Calculated properties

Compound; Case; Method; Remark; Result
single Ag atom on freestanding 1T-TiS2 monolayer with two S vacancies at nearest sites on opposite faces; where it lands; r2SCAN+rVV10; this method missed its lab check; distance from the sheet's mid-plane 1.65 Å
one Pd atom on free-standing monolayer 1H-MoTe2 with two Te vacancies, one in each face and as close as they can be; where it lands; r2SCAN+rVV10; this method missed its lab check; distance from the sheet's mid-plane 2.12 Å
one Au adatom on free-standing monolayer h-BN with a tetravacancy (one N and its three neighbours removed) with O substituted at all 6 rim sites; where it lands; r2SCAN+rVV10; this method missed its lab check; distance from the sheet's mid-plane 1.74 Å
isolated Ru atom on unsupported graphene with a carbon divacancy; at the transition state for passing through; r2SCAN+rVV10; -; "distance from the sheet's mid-plane 0.00 Å; Bader charge of Ru 0.81 e; Hirshfeld moment of Ru 0.00 μB; net spin moment 0 μB; shortest Ru-C distance 1.85 Å; deformation energy of the sheet 2.64 eV"
one Ir atom on free-standing monolayer graphene with a single C vacancy at 4% biaxial stretching; at the transition state for passing through; r2SCAN+rVV10; -; "distance from the sheet's mid-plane 0.00 Å; Bader charge of Ir 0.42 e; Hirshfeld moment of Ir 0.00 μB; net spin moment 0 μB; shortest Ir-C distance 1.80 Å; deformation energy of the sheet 0.70 eV"
single Mo adatom on free-standing pristine monolayer h-BN under 4% biaxial tensile strain; where it lands; r2SCAN+rVV10; this method missed its lab check; distance from the sheet's mid-plane 2.88 Å
single Fe atom on freestanding 1T-HfS2 monolayer with two S vacancies at nearest sites on opposite faces; at the transition state for passing through; r2SCAN+rVV10; -; "distance from the sheet's mid-plane 0.75 Å; Bader charge of Fe -0.07 e; shortest Fe-S distance 2.38 Å; shortest Fe-Hf distance 2.47 Å; deformation energy of the sheet 1.13 eV"
isolated Li atom on a suspended pristine 1H-TaS2 monolayer; at the transition state for passing through; rev-vdW-DF2; -; "distance from the sheet's mid-plane 0.00 Å; Bader charge of Li 0.79 e; Hirshfeld moment of Li 0.00 μB; net spin moment 0 μB; shortest Li-Ta distance 2.25 Å; shortest Li-S distance 2.40 Å"
one tungsten atom on an unsupported 1H-WSe2 monolayer with two neighbouring columns of selenium removed; at the transition state for passing through; r2SCAN+rVV10; -; "distance from the sheet's mid-plane 0.60 Å; Bader charge of W 0.20 e; Hirshfeld moment of W 0.00 μB; net spin moment 0 μB; shortest W-W distance 2.38 Å; shortest W-Se distance 2.66 Å"
one In atom on free-standing monolayer 1T-TiS2 with two S vacancies, one in each face and as close as they can be; at the transition state for passing through; r2SCAN+rVV10; -; "distance from the sheet's mid-plane 1.48 Å; Bader charge of In 0.59 e; Hirshfeld moment of In 0.01 μB; net spin moment 3 μB; shortest In-S distance 2.68 Å; shortest In-Ti distance 3.01 Å"
isolated Mn atom on a suspended pristine 1H-MoTe2 monolayer; at the transition state for passing through; r2SCAN+rVV10; -; "distance from the sheet's mid-plane 2.42 Å; Bader charge of Mn 0.69 e; Hirshfeld moment of Mn 3.88 μB; net spin moment 5 μB; shortest Mn-Te distance 2.41 Å; shortest Mn-Mo distance 2.89 Å"
single V atom on free-standing ML 1H-MoSe2 with one empty Se column; where it lands; r2SCAN+rVV10; this method missed its lab check; distance from the sheet's mid-plane 1.78 Å
Zn adatom on suspended graphene with a 5-7 tilt grain boundary (misorientation angle 21.8°); at the transition state for passing through; r2SCAN+rVV10; -; "distance from the sheet's mid-plane 0.48 Å; Bader charge of Zn 0.97 e; Hirshfeld moment of Zn 0.00 μB; net spin moment 0 μB; shortest Zn-C distance 1.85 Å; deformation energy of the sheet 10.08 eV"
one Cs atom on free-standing monolayer h-BN with a four-atom hole (one B and its three neighbours); where it lands; r2SCAN+rVV10; this method missed its lab check; distance from the sheet's mid-plane 2.43 Å
Re (single atom) / free-standing 1L h-BN with one V_B; at the transition state for passing through; r2SCAN+rVV10; -; "distance from the sheet's mid-plane 0.04 Å; Bader charge of Re 1.30 e; Hirshfeld moment of Re 1.43 μB; net spin moment 2 μB; shortest Re-N distance 1.84 Å; deformation energy of the sheet 1.08 eV"
one silver atom on a free-standing graphene sheet with a four-atom vacancy (a carbon atom and its three bonded neighbours removed); at its deepest site; r2SCAN+rVV10; -; "distance from the sheet's mid-plane 0.04 Å; Bader charge of Ag 0.67 e; shortest Ag-C distance 2.02 Å"
Sr (single atom) / free-standing 1L h-BN with tetravacancy (1 N + 3 adjacent atoms missing); where it lands; r2SCAN+rVV10; this method missed its lab check; distance from the sheet's mid-plane 0.53 Å
single Na atom on freestanding 1T-HfS2 monolayer with two S vacancies at nearest sites on opposite faces; where it lands; r2SCAN+rVV10; this method missed its lab check; distance from the sheet's mid-plane 2.93 Å
one Ru atom on defect-free freestanding single-layer 1T-HfSe2; at the transition state for passing through; r2SCAN+rVV10; -; "distance from the sheet's mid-plane 0.51 Å; Bader charge of Ru -0.26 e; Hirshfeld moment of Ru 0.00 μB; net spin moment 0 μB; shortest Ru-Se distance 2.39 Å; shortest Ru-Hf distance 2.49 Å"
one Al atom on free-standing graphene with a single C vacancy, at 4% biaxial tension; where it lands; r2SCAN+rVV10; this method missed its lab check; distance from the sheet's mid-plane 0.48 Å
single V atom on freestanding 1T-PtSe2 monolayer with two Se vacancies at nearest sites on opposite faces; at the transition state for passing through; r2SCAN+rVV10; -; "distance from the sheet's mid-plane 1.04 Å; Bader charge of V 1.31 e; Hirshfeld moment of V 1.69 μB; net spin moment 1 μB; shortest V-Pt distance 2.37 Å; shortest V-Se distance 2.74 Å"
isolated Cu atom on suspended pristine graphene; at the transition state for passing through; r2SCAN+rVV10; -; "distance from the sheet's mid-plane 0.49 Å; Bader charge of Cu 0.71 e; Hirshfeld moment of Cu 0.09 μB; net spin moment 1 μB; shortest Cu-C distance 1.86 Å; deformation energy of the sheet 12.89 eV"
single Cr atom on free-standing graphene with a six-atom vacancy (one ring removed) whose 6 edge atoms are substituted by O; where it lands; r2SCAN+rVV10; this method missed its lab check; distance from the sheet's mid-plane 0.27 Å
isolated V atom on a suspended pristine 1H-NbS2 monolayer; where it lands; rev-vdW-DF2; the same calculation in r2SCAN+rVV10 missed its lab check; distance from the sheet's mid-plane 2.10 Å